Simulation summary

| compound | symmetry | system | functional | remark | result |
|---|---|---|---|---|---|
| TiCoNi₄Al₄ | Cm | (010)-oriented surface, 8.1 Å film | PBEsol | - | density of states within about 0.2 eV of the Fermi level 0.631 states/eV per atom |
| Co₃Pt | I4/mmm | neutral Co vacancy (V_Co) (site 3 of 3), 32-atom cell, Co-rich | MACE-MPA-0 (machine-learned potential) | - | formation energy 1.49 eV |
| Sc₂In₃AlN₆ | P31m | Si substitutional on N (Si_N) (next to 3 In and 1 Sc), 1 in 18 | r2SCAN | - | substitution energy 4.75 eV |
| Pd₉NiIn₂ | P4/mmm | Fe substitutional on Pd (Fe_Pd) (site 3 of 4), 1 in 18 | TM | - | density of states within about 0.4 eV of the Fermi level 0.896 states/eV per atom; largest spin moment on one atom 3.030 μB |
| K₂MgSnTe₄ | I4̄2m | (100)-oriented surface, 8.6 Å film | PBEsol+D3(BJ) | doubtful: it includes the strain energy of another functional's geometry | surface energy 0.46 J/m2 |
| LaPbSbO6 | P312 | - | SevenNet-l3i5 (machine-learned potential) | - | formation energy -1.86 eV/atom |
| CrRh2Sn | P4/mmm | Pt substituting for Rh, 1 in 16 | PBEsol | - | lattice constant a 4.093 Å; lattice constant c 3.589 Å; mean distance from the doped site to its 12 nearest neighbours 2.791 Å; change in volume per atom 0.421 % |
| Na₆CrFeSi₂C₂O₁₄ | Pm | - | r2SCAN | not the ground state | shear modulus (Hill average) 29.34 GPa; Young's modulus (Hill average) 78.43 GPa; largest spin moment on one atom 4.011 μB; energy of mixing from Na3CrSiCO7 and Na3FeSiCO7 in the P21/m structure 0.741 meV/atom; Poisson's ratio (Hill average) 0.336; longitudinal speed of sound in a polycrystal 6.234 km/s |